First-principles data

* cleavage of iodine from surface-bound Al(CH3)2I, with Al(CH3)2 and I both staying adsorbed, on Al3Ta(110) terminated by aluminum: rev-vdW-DF2 (remark: this method puts whole depositions too far uphill) ΔEr (each adsorbed species calculated separately) 0.26 eV
* α-quartz SiO2, Mg–N complex (Mg(Si)–N(O)), charge +2, spin 1/2, about C1 symmetry, nucleus: O with 1 N at 1.47 Å, 1 Si at 1.70 Å and 1 Mg at 2.00 Å, 1.47 Å from the atom with the most spin: PBEsol on HSE06 geometries ¹⁷O Fermi contact term -0.81 MHz, ¹⁷O dipolar hyperfine coupling T (A∥ = a_iso + 2T) -12.4 MHz, oxygen-17 quadrupole coupling constant (QCC) -9.76 MHz, spin density integrated over the atom's Voronoi cell 0.061 electrons
* bare (111) face of platinum, reaction MoCp2H2 → C10H11Mo* + H* (by C-H scission; MoCp2H2 = bis(cyclopentadienyl)dihydridomolybdenum), 1.07 nm² cell, gas at 10 Pa: transition-state theory on rev-vdW-DF2//r2SCAN+rVV10 (remark: this method missed its lab check on sticking probabilities; its electronic state is in doubt; with estimated vibrations) log10 of the backward rate constant (s⁻¹) at 250 °C 2.8, lg of the reactive collision probability at the surface at 250 °C 0.0
* gas-phase dissociative electron attachment e⁻ + SnMeF3 → SnMeF2 + F⁻: PBE0-D3(BJ)//ωB97X-D3(BJ) (remark: not checked against measurements) thermodynamic energy threshold E_thr at 0 K 1.49 eV
* monoclinic HfO2, N–H complex (N(O)–H(i)), charge +1, spin 1/2, on the O site with 3 Hf at a mean 2.08 Å, about C1 symmetry, nucleus: Hf with 6 O at 2.05 to 2.24 Å and 1 N at 2.17 Å, 2.17 Å from the atom with the most spin: r2SCAN on HSE06 geometries (remark: this charge is never the stable one) spin density integrated over the atom's Voronoi cell -0.011 electrons
* atomic Cl adsorbed on Si(100)-(2×1), with one Cl on each dimer atom, coverage 0.85 per nm²: RPBE-D3//r2SCAN+rVV10 (remark: not checked against measurements; a bond of the surface opens) adsorption energy (negative if bound) -1.29 eV, ΔE_ads relative to ½ Cl2(g) 0.00 eV
* adsorbate-free Ru (0001) facet, C atom (bonded to 3 H and C) of intact adsorbed BuOH, coverage 0.99 per nm²: r2SCAN on r2SCAN+rVV10 geometries atoms-in-molecules (AIM) charge on C in the ground state -0.02 e, QTAIM charge of C in the presence of the core hole, including the hole's charge -1.13 e, adsorbate's uptake of Bader electrons in response to core ionisation (overstates the charge transfer) 0.33
* Ga-doped wurtzite Al0.67Sc0.33N with Ga on 16.7% of cation sites, (0001) film at +3% biaxial strain, one quasi-random Al24Sc16Ga8N48 cell: r2SCAN+rVV10 Bader charge of Al (average) 2.49 e, Bader charge of Sc (average) 1.90 e, Bader charge of Ga (average) 1.63 e, Bader charge of N (average) -2.15 e